formula  symmetry  theory  bulk elastic modulus [GPa]
Sn3Se4  No. 166  r2SCAN+rVV10  39